DFT results

compound & symmetry & functional & remark & result \\
\hline
Pt6Ga8Al & R-3 & DFT (r2SCAN) & - & Re(ε) at 633 nm 7.2; imaginary relative permittivity (2nk) at 633 nm 16 \\
Al3Ge & Pm-3m & DFT (r2SCAN) & metallic, and in good metals electrons carry most of the heat & κ_e at 300 K (Wiedemann–Franz, PBEsol) 110 W/(m K); ratio of bulk modulus to shear modulus 6.20; speed of sound (longitudinal) 5.06 km s⁻¹; transverse acoustic velocity 1.84 km s⁻¹; average acoustic velocity 2.09 km s⁻¹; Debye temperature θ_D 245 K; κ_ph,min 0.75 W/(m K) \\